Simulation summary

With HSE06-D3(BJ)//r2SCAN+rVV10, we obtain for a neutral S atom on Si's site in clean Si(001)-(2×1) whose top two atomic layers are Ge (surface supercell of 2.36 nm²) (remark: r2SCAN+rVV10 missed its lab check; includes a rearrangement of the surface; its electronic state is in doubt; may include the trapping of the dopant's carrier) a segregation energy from the ninth atomic layer to the fourth atomic layer (under a dimer row) (negative if favourable) of -1.43 eV.